NaPS2 (C2/c, no. 15) / N12 (remark: without LO-TO splitting) / top zone-centre optical mode 493 1/cm
In5GaAs3Sb3 (P3m1) / DFT-PBEsol (remark: without LO-TO splitting) / top zone-centre optical mode 236 1/cm
InGaS2 (P3m1) / r2SCAN+D3(BJ) (remark: without LO-TO splitting) / top zone-centre optical mode 331 1/cm
Nb2Cd3O8 (C2/m, no. 12) / DFT-PBEsol (remark: without LO-TO splitting) / top zone-centre optical mode 823 1/cm
ordered Sn0.125Ge0.25Si0.625 (I-42m, no. 121) / AM05 (remark: without LO-TO splitting) / top zone-centre optical mode 476 1/cm
AlCo2Sc (Fm-3m, no. 225), with the lattice vectors of ScCo2Sn / hybrid DFT (HSE06) (remark: doubtful; without LO-TO splitting) / top zone-centre optical mode 264 1/cm
ordered GaSbS1.5Te1.5 (R-3m, no. 166) / rVV10 (remark: without LO-TO splitting) / top zone-centre optical mode 238 1/cm
V2Pd (Fmmm) / PET-OMat-S (machine-learned potential) (remark: without LO-TO splitting) / top zone-centre optical mode 290 1/cm